First-principles data

Crystal & Space group & Case & Method & Remark & Substitutional energy [eV] \\
\hline
Ba$_3$FeNb$_2$O$_9$ & #164 & Hf$_\text{Nb}$ defect, 1 in 6 & HSE06 hybrid DFT & doubtful: it includes the strain energy of another functional's geometry & -1.41 \\
NbMoS3Se & P1 & Sb substituting for Se, 1 in 6 & r2SCAN+D3(BJ) & - & 1.71 \\
In$_2$Ga$_4$P$_5$As & #156 & Pb$_\text{Ga}$ defect (site 2 of 4), 1 in 16 & DFT-LDA & doubtful: it includes the strain energy of another functional's geometry & 1.80 \\
ordered Hf$_{0.5}$Ti$_{0.5}$SeTe & #156 & As$_\text{Te}$ defect (site 1 of 4), 1 in 12 & rVV10 & - & 0.58 \\
Pd$_2$NiAu & #123 & Hg$_\text{Au}$ defect, 1 in 8 & GGA-PBEsol & - & -0.22 \\
Mg$_2$AgInSe$_4$ & #8 & Pb$_\text{Ag}$ defect, 1 in 4 & GGA-PBEsol & - & 0.59 \\
LaPdGa2Si & C2 & In substituting for Si, 1 in 5 & PET-OMat-S (machine-learned potential) & - & 0.47 \\
SnH$_2$F$_2$ & #4 & Ga$_\text{Sn}$ defect, 1 in 6 & rVV10 & - & 1.21 \\
B2 NiAl & Pm-3m & Ir substituting for Ni, 1 in 16 & optB88-vdW & doubtful: it includes the strain energy of another functional's geometry & -0.50 \\
Ga3AlP3Sb & P3m1 & Ge substituting for Ga (site 2 of 6), 1 in 18 & GGA-PBEsol & - & 1.02 \\
chalcopyrite AgAlSe$_2$ & - & Ru$_\text{Ag}$ defect, 1 in 10 & r2SCAN+D3(BJ) & doubtful: it includes the strain energy of another functional's geometry & 2.24 \\
CaFeIrP$_2$ & #119 & Sb$_\text{P}$ defect, 1 in 10 & PET-OMat-S (machine-learned potential) & - & 1.62 \\
Rb$_3$PdF$_5$ & #127 & Cl$_\text{F}$ defect (next to 4 Rb), 1 in 20 & r2SCAN meta-GGA & - & 1.60 \\
K$_2$RuBr$_6$ & #225 & Cl$_\text{Br}$ defect, 1 in 24 & DFT-LDA & doubtful: it includes the strain energy of another functional's geometry & -0.06 \\
ordered Hg$_{0.75}$Zn$_{0.25}$Se & #121 & Al$_\text{Hg}$ defect (site 2 of 2), 1 in 12 & r2SCAN+D3(BJ)-ATM+SOC & - & -1.01 \\
ordered YTe$_{0.5}$Se$_{0.5}$ & #194 & I$_\text{Se}$ defect, 1 in 8 & PET-MAD-S 1.6 (machine-learned potential) & - & 2.64 \\